PBEsol, with HSE06's band energies gives GaAlP2 in I-42d (carriers: holes) an acoustic scattering fraction of the p-type resistivity ρac/ρ (nearest 5%) of 20 % and a hole density-of-states effective mass (HSE06 bands) of 1.12 m0.

r2SCAN gives CaTaN2 in R-3m a ΔR between polarizations at 555 nm of 25 points.

r2SCAN, harmonic predicts that La2SnTe in P4/mmm has a lowest Γ-point optical phonon frequency (r2SCAN, negative if imaginary) of 59 1/cm, a frequency of the top phonon branch at Γ at the r2SCAN level, ignoring LO-TO splitting of 139 1/cm, a softest cell-doubling zone-boundary phonon in r2SCAN (imaginary frequencies given as negative) of 38 1/cm, a softest unstable phonon frequency calculated with the r2SCAN functional (negative, or 0 if there is none) of 0 1/cm, a maximum phonon frequency (r2SCAN) of 142 1/cm and a mean vibrational frequency from the r²SCAN functional of 101 1/cm.

r2SCAN+rVV10 predicts that Ag8SF6 in R-3 has a volume of 15.6 Å³ per atom.

HSE06 predicts that VSe (vanadium monoselenide) in P63/mmc has a calculated minimum direct band gap of 2.97 eV and a calculated SOC-corrected band gap of 2.68 eV.

PBEsol-1/2 on Ag 4d and O 2p gives AgNbO3 (silver niobium oxide) in R3c (shells: Ag 4d O 2p) an Eg,dir − Eg (PBEsol-1/2, Ag 4d and O 2p corrected) of 0.06 eV.

HSE06 gives Cu3TaTe4 (copper tantalum telluride) in P-43m an electron complexity factor (HSE06) of 3.2, an effective mass m* of electrons along the axis of smallest mass from the HSE06 hybrid functional of 1.42 m0, a largest principal electron effective mass (HSE06) of 1.42 m0, a minimum vertical separation between the two lowest conduction bands near the CBM (HSE06) of 0.28 eV, an assured electron complexity factor (HSE06) of 3.2 and an assured HSE06 electron DOS effective mass of 3.08 m0.

r2SCAN predicts that Zr9S2 in P21/c has a spectral width of the hyperbolic region of 0.00 eV, a C*ab of 2, a lightness L* of 80, an a* of 1, a b* value of 2 and a lowest principal plasma energy of 1.59 eV.